DFT results

hcp Ru(0001) / 1 atomic plane of rock-salt TiN(001) / hcp Ru(0001) junction, films in order from the bottom, supercell of 16/11/16 surface cells, strained ≤ 2.1% to match, close-packed rows of each film at 4° then 4° to those of the film below by r2SCAN + Landauer transport (remark: this method missed its lab check on sharp joins of pure metals; an idealized interface; a layer is distorted or partly rebuilt; a lower structure may exist) => ASR (area-specific resistance) 1.41 fΩ m², mean electron reflectivity 70.4 %, Landauer conductance per unit cross-sectional area 0.5006 ×10¹⁵ S/m²
antipolar Pbca Hf0.5Zr0.5O2 co-doped with 3.12% Gd on the cation sublattice and 1.56% F on the anion sublattice, zero external stress, random alloy modelled by one Zr16Hf15GdO63F SQS by HSE06 on r2SCAN+rVV10 geometries (remark: not checked against measurements; 4f levels left out) => calculated E_gap (counting any defect levels) 5.66 eV